Computed values

Q: What does hybrid DFT (HSE06) give for substitutional Cs on the Ba site in Ba2IrGaN (P4/mmm) (site fraction 1/12)?
A: The electronic DOS in a window of about ±0.4 eV centered on the Fermi energy is 0.505 states/eV per atom.

Task: estimate the DFT (PBEsol) result for a neutral Bi antisite on the Ag site (site 2 of 2) in MgAg6Bi (P-6m2) (24-atom simulation cell).
Answer: electronic DOS in a window of about ±0.4 eV centered on the Fermi energy 0.304 states/eV per atom

Task: estimate the r2SCAN+SOC result for A15 Cr3Pt.
Answer: electronic DOS in a window of about ±0.4 eV centered on the Fermi energy 1.322 states/eV per atom

Q: What does hybrid DFT (HSE06) give for substitutional Au on the Pt site in PtPd2Ge4 (R-3m) (site fraction 1/4)?
A: The electronic DOS in a window of about ±0.4 eV centered on the Fermi energy is 0.291 states/eV per atom.

Q: What does DFT (PBEsol) give for substitutional Zn on the In site in MgPt2In (P4/mmm) (site fraction 1/8)?
A: The electronic DOS in a window of about ±0.4 eV centered on the Fermi energy is 0.258 states/eV per atom.

Q: What does r2SCAN+D3(BJ) give for Cl substituting for Se (site 1 of 9) in Hf5Se9Te (P3m1) (1 in 27)?
A: The electronic DOS in a window of about ±0.4 eV centered on the Fermi energy is 0.217 states/eV per atom.

Q: What does r2SCAN+SOC give for substitutional Br on the S site (site 2 of 3) in MgHf4S8 (C2/m) (site fraction 1/16)?
A: The electronic DOS in a window of about ±0.4 eV centered on the Fermi energy is 0.352 states/eV per atom.

Q: What does optPBE-vdW give for Hf5TiC3N3 (P3m1)?
A: The electronic DOS in a window of about ±0.4 eV centered on the Fermi energy is 0.255 states/eV per atom.